First-principles data

rev-vdW-DF2 run on a-SiO2 with 4.1 surface OH sites per nm², band of the antisymmetric Si-Cl stretch of Cl bonded to Si (one mode per cell) at the reacting site after the step O-H* + Si(nPr)Cl3 → O-Si(nPr)Cl2* + HCl, supercell cross-section 1.5 nm² (remark: one small patch, and a learned potential made the glass; the product may have lower forms) finished: mean length of the stretching bonds = 2.071 Å
HSE06 run on O interstitial near the amorphous HfO2/amorphous SiO2 interface, distance to interface 1 = 6.0 Å, in a-HfO2, CN(O) = 2 at q = +2, CN(Hf) = 3 at q = -2 (remark: one site in one model; the defect moves or rebonds away from this site; its depth differs with its charge; this method missed its lab check) finished: isotropic O-17 hyperfine coupling of the atom with the most spin (charge state -1) = -52.6 MHz
PBE0-D3(BJ)/SMD//B3LYP-D4 run on wet-chemical scission of the gallium silicate model compound Ga(OH)2(H2O)–OSi(OH)3 at its Ga–O linkage by HF combined with H3O⁺ in aqueous medium, 1 M pre-complexed etchant, +3 explicit H2O, new metal-ligand bond forms first (remark: this method missed its lab check; includes the metal's uptake of water; the metal may hold too few waters; forms with a further bridge, which can be much lower, were left out) finished: Gibbs energy of the reactant complex relative to the separated reactants (25 °C) = -36.1 kJ/mol, Gibbs energy of the second transition state relative to the separated reactants (H transfer, 25 °C) = -29.4 kJ/mol, Gibbs energy of the second intermediate relative to the separated reactants (with the bond whole and a new group other than water on the metal, 25 °C) = -35.9 kJ/mol, Gibbs energy of the third transition state relative to the separated reactants (Ga-O breaks, 25 °C) = -15.8 kJ/mol
r²SCAN run on interstitial Ir atom in a-SiOₓ (x = 1.75), defect charge +1, energetically preferred site of each cell, arithmetic mean over cells (remark: the glass is a bond-switching model) finished: net spin moment = 0.0 μB
RPBE ΔSCF on r2SCAN+rVV10 geometries run on bare Mo(110), Br atom (bonded to 3 Mo of the surface) of adsorbed atomic Br, coverage 0.89 per nm² finished: core-level Br 3d5/2 binding energy (from the Fermi level, calibrated to one measured line) = 69.75 eV
HISS run on Si vacancy near the SiO2/Si0.75Ge0.25(001) interface (Si0.75Ge0.25 strained to Si), distance from interface 1 into the Si0.75Ge0.25: 3.5 Å (remark: one site in one model; shallow levels aren't counted; a nearby site is lower; a lower state of another sort isn't counted; includes a wider rearrangement of the stack) finished: stable charge with the Fermi level at the VBM of Si0.75Ge0.25 = 0.00 e, stable charge with the Fermi level at the CBM of Si0.75Ge0.25 = -2 e
rev-vdW-DF2 run on Ru(C2H5)Cp(CO)2_ads → Ru(C2H4)Cp(CO)2_ads + H_ads on Ru(0001) precovered with 7.5 nm⁻² CO, cell cross-section 1.59 nm^2 (remark: this method missed its lab check on clean surfaces' barriers) finished: activation barrier from the adsorbed reactant = 0.92 eV, energy of the transition state relative to the gas-phase reactant = -1.58 eV, energy of the transition state less that on the clean surface, both relative to the gas = 0.53 eV
ωB97M-V//ωB97X-D3(BJ) run on gas-phase protolysis Ru(CH2CHCH2)2(cod) + HCOOH → Ru(CH2CHCH2)(HCOO)(cod) + CH3CHCH2, cod: 1,5-cyclooctadiene (remark: this method missed its lab check on activation energies; part of the path wasn't followed, so the barrier may be higher; a far lower saddle may exist) finished: activation enthalpy at 298 K (from separated reactants, singlet path) = 39.0 kJ/mol
rev-vdW-DF2 on r2SCAN+rVV10 geometries run on Si4O5N2 glass, reaction Si-O + HBr → Si-Br + H-O of one molecule with one Si-O bond, averaged over 3 representative bonds (remark: the same calculation in r2SCAN+rVV10 missed its lab check on reaction energies; a learned potential made the glass; at some sites the attacked bond doesn't fully break) finished: reaction energy (from the free gas and the empty glass, negative if favourable) = 1.64 eV
optB86b-vdW run on bilayer of GaSe-type GaInS2 (S-In-Ga-S from the bottom) on ZrS2 in AbC AccA stacking, sites labeled bottom to top, uppercase for anions and lowercase for cations, strained to the same lattice parameter (remark: not checked against measurements) finished: valence band maximum relative to the vacuum above = -6.184 eV, conduction band minimum relative to the vacuum above = -5.040 eV
optB88-vdW//rev-vdW-DF2 run on the reaction Mo((CH3)3CN)2(N(CH3)2)2* → Mo((CH3)3CN)(N(CH3)2)2* + (CH3)3CN* on Si-terminated Mo5Si3(110) (remark: the same calculation in rev-vdW-DF2 missed its lab check) finished: activation barrier from the adsorbed reactant = 1.15 eV, energy of the transition state relative to the gas-phase reactant = -1.29 eV
DD-PBE0 run on interstitial H in amorphous In2O3 (in cells of 150 atoms), site average (remark: a learned potential made the glass; not checked against measurements; some of its traps are shallow in r2SCAN, and may ionise in a larger cell) finished: transition level below conduction band (+1/-1) = -1.08 eV, transition level below conduction band (+1/-1, after any downhill hop at each charge) = -1.11 eV
ωB97X-D3(BJ) run on intermediate of the gas-phase ligand exchange Ta((CH3)3CN)(N(CH3)2)3 + SiH2Cl2 → TaH((CH3)3CN)(N(CH3)2)2 + SiHCl2N(CH3)2, off-path singlet with both the original and the newly formed bonds finished: Ta-N distance (bond that the reaction breaks) = 2.36 Å, Ta-N Mayer bond order (bond that the reaction breaks) = 0.31, Si-H distance (bond that the reaction breaks) = 1.68 Å, Si-H Mayer bond order (bond that the reaction breaks) = 0.53, Ta-H distance (bond that the reaction forms) = 1.94 Å, Ta-H Mayer bond order (bond that the reaction forms) = 0.42
RPBE//rev-vdW-DF2 run on reaction AlF* + H* → Al* + HF* on Al-terminated D023-ZrAl3(110) (remark: this method puts whole depositions too far uphill) finished: reaction energy (each species adsorbed separately) = 1.55 eV
DD-PBE0 on HSE06 geometries run on monoclinic HfO2, complex formed by Sr replacing Hf and Ta replacing Hf (SrHf–TaHf), charge 0, spin 1/2, about C1 symmetry, nucleus: Hf with 7 O at 2.03 to 2.27 Å, 3.89 Å from the atom with the most spin (remark: the isotropic part lacks core polarization) finished: isotropic ¹⁷⁷Hf hyperfine coupling a = 6.44 MHz, axial ¹⁷⁷Hf hyperfine coupling b (A∥ = a + 2b) = 3.10 MHz
HSE06 (partly with r2SCAN force constants) + T-matrix and Boltzmann transport run on α-Al2O3 (space group R-3c), interstitial Cu (Cu_{i}), +2 charge state with 1 unpaired spin, without phonon-carrier scattering, isotropic average (remark: the same calculation in r2SCAN missed its lab check on dopants that give free carriers; the defect's scattering is probably a little low; leaves out scattering by the defect's spin or reorientation) finished: lattice thermal conductivity at 300 K (1e17 defects/cm³) = 37.3 W/(m K), lattice thermal conductivity at 300 K (1e18 defects/cm³) = 37.1 W/(m K), lattice thermal conductivity at 300 K (1e19 defects/cm³) = 35.5 W/(m K), lattice thermal conductivity at 300 K (1e20 defects/cm³) = 26.4 W/(m K), lattice thermal conductivity at 300 K (1e21 defects/cm³) = 12.5 W/(m K)
TASK on r2SCAN+rVV10 geometries run on ferroelectric Pca2_1 ZrO2(001) film sandwiched between Ti-terminated TiN(111) electrodes under short-circuit conditions, 8 cation planes thick, rock-salt TiN strained to fit the film, abrupt single-domain model, polarization counted from cubic fluorite, with 1/2 F added for each outermost cation at its top interface, polarized toward the top interface (remark: the same calculation in HSE06 missed its lab check) finished: electron barrier (interface that the polarization points away from) = 1.05 eV, electron barrier (interface that the polarization points toward) = 1.04 eV, hole barrier (interface that the polarization points away from) = 4.10 eV, hole barrier (interface that the polarization points toward) = 4.11 eV
r2SCAN on r2SCAN+rVV10 geometries run on amorphous CaMgSi2O6, reaction Ca-O + H2 → Ca-H + H-O of one molecule with one Ca-O bond, at one 2.45 Å bond picked for a low product, with the attacked Ca bonded to 5 O, and the leaving O to 1 Si, 1 Mg and 1 Ca at angles of 98° and 137° to the bond (remark: barely checked against measurements; a learned potential made the glass; other bonds change too; probably about 0.2 eV too low, to judge by coupled cluster on molecules; the search is unsure in glasses with a metal) finished: transition-state energy (relative to the free gas and the empty glass) = 1.27 eV
RPBE//r2SCAN+rVV10 run on otherwise clean Si(001)-2×1, reaction SbH2* → SbH* + H* (decomposition of an adsorbed fragment; the group's H moves to a surface Si atom that is three or more bonds from its site, and its Sb atom bonds to a surface Si atom that is bonded to its site) at the two atoms of one dimer (Si-SbH2 and Si-H), 2.36 nm² cell (remark: not checked against measurements; a bare dimer is flat rather than buckled in some state) finished: reaction energy = 0.03 eV, reaction energy (to the product, at the best site found) = -1.14 eV
optB86b-vdW run on bilayer WS2 (0° twist, sliding from AbA BcB to AbA CaC), under -2% biaxial strain, stacking listed bottom to top, anions in uppercase (remark: not checked against measurements) finished: peak interlayer shear stress = 451 MPa
r2SCAN on HSE06 geometries run on Ge, Cu on a lattice site (CuGe), at the measured lattice, charge -1, spin 1, about C3v symmetry, nucleus: Ge with 4 Ge at 2.45 to 2.46 Å, 3.96 Å from the atom with the most spin, mean of 6 alike (remark: the ground state is unsure; probably depends on the cell's size; sensitive to the k-mesh; rough, as it's sensitive to the k-mesh; the isotropic part lacks core polarization) finished: isotropic ⁷³Ge hyperfine coupling a = -4.50 MHz, axial ⁷³Ge hyperfine coupling b (A∥ = a + 2b) = -1.12 MHz
r2SCAN-D4/SMD//B3LYP-D4 run on the aqueous oxidation of the Si-H bond of SiH(CH3)2-H (a cluster model of hydrogen-rich SiC or SiCO) by H2O2, 3 further explicit waters, etchant at 1 mol/L, one-step oxidation (remark: this method missed its lab check; another saddle is lower in this method) finished: Gibbs energy barrier at 25 °C (largest rise from the reactants or any minimum reached first) = 113.0 kJ/mol, log10 of the Eyring rate per bond in s⁻¹ (25 °C, 1 mol/L of etchant) = -7.0
r2SCAN+rVV10//rev-vdW-DF2 run on Ni(Me-amd) adsorbed on Si-terminated NiSi2(111) precovered with 5.2 CH3 per nm², 1.15 nm² cell, Me-amd: N,N'-dimethylacetamidinate (remark: the same calculation in rev-vdW-DF2 missed its lab check on clean surfaces) finished: formation energy (against Ni(s), CH4(g), NH3(g) and H2(g)) = 3.24 eV, change in adsorption energy from the clean surface (positive if weaker) = 0.43 eV
PBEsol on HSE06 geometries run on hexagonal La2O3 (space group P-3m1), Sb on La's site, charge -1, spin 1/2, about Cs symmetry, nucleus: O with 3 La at 2.28 to 2.33 Å, 3.02 Å from the atom with the most spin (remark: this charge is never the stable one) finished: isotropic ¹⁷O hyperfine coupling a = -13.2 MHz, axial ¹⁷O hyperfine coupling b (A∥ = a + 2b) = -2.59 MHz, net spin on the atom (in its Voronoi cell) = 0.027 electrons